Computed values

| formula | space group | theory | remark | result |
|---|---|---|---|---|
| Au3VSSe3 | No. 160 | r2SCAN+rVV10 | - | direction-averaged hole mass m_h (harmonic mean) 0.449 m0 |
| beryllium zinc selenide BeZn5Se6 | No. 156 | GLLB-SC | - | direction-averaged hole mass m_h (harmonic mean) 0.367 m0 |
| K2SCl4IBr | No. 79 | r2SCAN | - | direction-averaged hole mass m_h (harmonic mean) 1.295 m0; maximum zone-centre vibrational frequency of the computational cell 332.3 cm⁻¹; ΔE_mix vs. I4/m K2SCl4Br2 and I4/m K2SCl4I2 5.330 meV atom⁻¹ |
| ScInSb2Se6 | R3m | optB88-vdW | doubtful: the gap is so narrow that the bands may be inverted | direction-averaged hole mass m_h (harmonic mean) 0.465 m0 |
| Hf3SSe5 | No. 146 | optB88-vdW | - | direction-averaged hole mass m_h (harmonic mean) 0.322 m0 |
| aluminum niobium oxide AlNbO4 | No. 13 | OFR2 | doubtful | direction-averaged hole mass m_h (harmonic mean) 2.048 m0 |
| barium cadmium gallium oxide Ba2CdGa2O6 | No. 12 | r2SCAN+D3(BJ)-ATM | doubtful | direction-averaged hole mass m_h (harmonic mean) 1.294 m0 |
| potassium rubidium palladium hydride K3RbPd2H4 | No. 38 | PBEsol | - | direction-averaged hole mass m_h (harmonic mean) 1.243 m0; polycrystalline shear modulus in the Voigt-Reuss-Hill approximation 9.81 GPa; Hill-averaged Young's modulus 24.92 GPa; maximum zone-centre vibrational frequency of the computational cell 1712 cm⁻¹; ΔE_mix vs. I4/mmm Rb2PdH2 and I4/mmm K2PdH2 3.588 meV atom⁻¹; Poisson's ratio ν_H in the Hill approximation 0.270 |
| chromium aluminum chloride CrAlCl6 | No. 148 | PBEsol+U+SOC | doubtful | direction-averaged hole mass m_h (harmonic mean) 0.865 m0 |
| KAcSeTe | R3m | BEEF-vdW | - | direction-averaged hole mass m_h (harmonic mean) 0.608 m0 |
| Mg2NBr | No. 160 | GLLB-SC | - | direction-averaged hole mass m_h (harmonic mean) 0.890 m0 |
| aluminum selenide Al2Se5 | No. 12 | rVV10 | - | direction-averaged hole mass m_h (harmonic mean) 0.816 m0; polycrystalline shear modulus in the Voigt-Reuss-Hill approximation 13.75 GPa; Hill-averaged Young's modulus 34.45 GPa; Poisson's ratio ν_H in the Hill approximation 0.253 |
| sodium lanthanum bismuth telluride Na2LaBiTe4 | No. 10 | r2SCAN | doubtful: two programs disagree under PBEsol | direction-averaged hole mass m_h (harmonic mean) 0.414 m0 |
| BeCdZn2Se4 | Cm | r2SCAN | - | direction-averaged hole mass m_h (harmonic mean) 0.351 m0 |
| cesium scandium oxide CsScO2 | No. 194 | r2SCAN | - | direction-averaged hole mass m_h (harmonic mean) 1.148 m0; polycrystalline shear modulus in the Voigt-Reuss-Hill approximation 54.70 GPa; Hill-averaged Young's modulus 139.3 GPa; C11 223.0 GPa; C12 71.49 GPa |
| KZnHgAlS4 | No. 5 | r2SCAN | - | direction-averaged hole mass m_h (harmonic mean) 1.639 m0; maximum zone-centre vibrational frequency of the computational cell 462.7 cm⁻¹ |